Computed values

Tetrakis(dimethylamido)hafnium adsorbed on a full inhibitor layer of bis(dimethylamino)dimethylsilane (bound by SiMe2(NMe2)2 → SiC4H12N* + C2H6N*; 1.3 per nm²), less one molecule per cell, on pristine W(110) (in-plane cell area 1.48 nm²) was studied in r²SCAN+rVV10, where its shortest distance from the molecule's Hf to the surface's W equals 3.20 Å, its shortest distance from the molecule's N to the surface's W equals 2.24 Å, its height of the precursor's Hf above the undisturbed layer's top heavy atom equals -0.7 Å and its net Bader charge of the adsorbed molecule equals -0.26 e.